## Fr2MgH4 (I4/mmm), neutral H vacancy (5-fold site), 63-atom cell
r2SCAN results
average outward movement of the atoms coordinating the defect site: 0.073 Å
maximum host-atom displacement: 0.073 Å

## Hg₃S₄Zn (P4̄3m), neutral Hg vacancy, 32 atoms per supercell
r2SCAN results
average outward movement of the atoms coordinating the defect site: -0.172 Å
maximum host-atom displacement: 0.195 Å

## AsP₃ (R3), neutral As-on-P antisite, 36 atoms per supercell
r2SCAN results
average outward movement of the atoms coordinating the defect site: 0.072 Å
maximum host-atom displacement: 0.086 Å

## vanadium(V) oxide (Fdd2), neutral O vacancy (site 2 of 3), 28 atoms per supercell
r2SCAN results
average outward movement of the atoms coordinating the defect site: -0.226 Å
maximum host-atom displacement: 0.511 Å

## MgRhZnZr (F4̄3m), neutral Zr-on-Zn antisite, 32 atoms per supercell
r2SCAN results
average outward movement of the atoms coordinating the defect site: 0.071 Å
maximum host-atom displacement: 0.110 Å

## In6AlAs2Sb5 (Cm), neutral In vacancy (site 5 of 6), 42-atom cell
r2SCAN results
average outward movement of the atoms coordinating the defect site: -0.667 Å
maximum host-atom displacement: 2.448 Å

## In2Ga2PAs3 (P-4m2), neutral In vacancy, 32-atom cell
r2SCAN results
average outward movement of the atoms coordinating the defect site: -0.246 Å
maximum host-atom displacement: 0.288 Å

## CdZnGeO4 (Cm), neutral Ge vacancy (6-fold site), 28-atom cell
r2SCAN results
average outward movement of the atoms coordinating the defect site: 0.315 Å
maximum host-atom displacement: 0.708 Å

## MgO₈Ta₂Zr (P2), neutral Ta vacancy (site 1 of 2), 24 atoms per supercell
r2SCAN results
average outward movement of the atoms coordinating the defect site: 0.173 Å
maximum host-atom displacement: 0.436 Å

## Y5Ga2Sn (Fmmm), neutral Sn-on-Ga antisite, 32-atom cell
r2SCAN results
average outward movement of the atoms coordinating the defect site: 0.071 Å
maximum host-atom displacement: 0.096 Å

## GeI₂Sr₄Te (P2/m), neutral I vacancy (site 1 of 2), 32 atoms per supercell
r2SCAN results
average outward movement of the atoms coordinating the defect site: -0.061 Å
maximum host-atom displacement: 0.078 Å

## KS₈V₅ (C2/m), neutral S vacancy (site 4 of 4), 28 atoms per supercell
PBEsol results
remark: doubtful: the cell, or its vacuum, may be too small for this result
average outward movement of the atoms coordinating the defect site: 0.349 Å
maximum host-atom displacement: 0.531 Å

## As₇Ga₂In₅ (I4̄m2), neutral As vacancy (site 2 of 4), 28 atoms per supercell
r2SCAN results
average outward movement of the atoms coordinating the defect site: -0.140 Å
maximum host-atom displacement: 0.729 Å

## As₃Ga₂In₄Sb₃ (Pm), neutral Sb vacancy (next to 2 Ga and 2 In), 24 atoms per supercell
PBEsol results
average outward movement of the atoms coordinating the defect site: -0.383 Å
maximum host-atom displacement: 1.544 Å

## cobalt fluoride (Pa3̄), neutral Co vacancy, 24 atoms per supercell
r2SCAN results
remark: not the ground state
average outward movement of the atoms coordinating the defect site: 0.227 Å
maximum host-atom displacement: 0.248 Å

## O₄PtRu (P2₁/c), neutral O vacancy (next to 2 Pt and 1 Ru), 24 atoms per supercell
r2SCAN results
average outward movement of the atoms coordinating the defect site: -0.082 Å
maximum host-atom displacement: 0.133 Å